formula & space group & system & method & result \\
\hline
rhombohedral Pb$_{2}$Bi$_{2}$SnTe$_{2}$Se$_{2}$S$_{2}$ & R-3m & - & HSE06 with spin-orbit coupling & SOC-included electronic gap at the HSE06 level 0.36 eV; E$_{inv}$ (HSE06, negative for inverted bands) -0.36 eV; topological gap (HSE06) 0.36 eV \\
trigonal ordered Cs$_{0.5}$Na$_{0.5}$SnSb & P3m1 & - & hybrid DFT (HSE06) & theoretical smallest valence-to-conduction band separation at the same k-point 0.56 eV \\
zinc-blende cadmium monosulfide & F-43m & temperature: 300, grain: 50, mass of: S, mass: 79.0 & Boltzmann equation in r2SCAN, with S's mass set to 79 & average lattice thermal conductivity at 300 K for a grain size of 50 nm (BTE, r2SCAN, atomic mass of one element modified) 3.30 W/m·K \\
Tl2ZnSiTe4 & I-42m & temperature: 600, bands: hse06, carriers: holes, doping: 19 & AMSET without the carriers' screening of phonons (r2SCAN's bands fitted to HSE06's, with spin-orbit coupling) & μ$_{p}$ at 600 K from AMSET 6 cm2/V·s; AMSET-calculated p-type mobility at 600 K along the axis with the second-highest mobility 7 cm2/V·s; POP share of the total hole scattering rate at 600 K (pure crystal) 97 %; polar optical phonon scattering rate of holes in the pure crystal at 600 K 370.3 per ps; μ$_{h}$ (p = 10¹⁹ cm⁻³, 600 K, AMSET) 6 cm2/V·s; hole conductivity σ$_{p}$ from AMSET (10¹⁹ holes/cm³, 600 K) 10 S/cm \\